DFT results

crystal & space group & case & theory & remark & theoretical VBM–CBM gap [eV] \\
\hline
Cu2GaFeS4 & C2 & - & r²SCAN & doubtful: two programs disagree under PBEsol & 0.00 \\
S5 Te1 Zn6 & C2 & (100) surface plane, 11.6-Å-thick slab & HSE06 & - & 2.92 \\